First-principles data

Cu2Ge (space group Fm-3m) was studied in DFT (PBEsol), where its V/N equals 14.6 Å³/atom.
TaPt8 (space group I4/mmm) (+0.8% uniaxial strain along [100]) was studied in r2SCAN meta-GGA, where its V/N equals 15.4 Å³/atom.
Al3InS4Se2 (space group Cm) was studied in r2SCAN meta-GGA, where its V/N equals 26.2 Å³/atom.
CaPb2SbBr2Cl (space group P4/mmm, tetragonal) was studied in rev-vdW-DF2, where its V/N equals 35.1 Å³/atom.
Within DFT (PBEsol), CuK5O4 (space group C2/m, monoclinic) is found to have a V/N of 18.9 Å³/atom.
InAlO3 (space group R3m) was studied in DFT (PBEsol), where its V/N equals 10.9 Å³/atom.
BeRbK3P2 (space group R3m, rhombohedral) was studied in r²SCAN+D3(BJ)-ATM, where its V/N equals 32.4 Å³/atom.
RuCoIr8 (space group P4/m, tetragonal) was studied in HSE06 hybrid DFT, where its V/N equals 13.6 Å³/atom.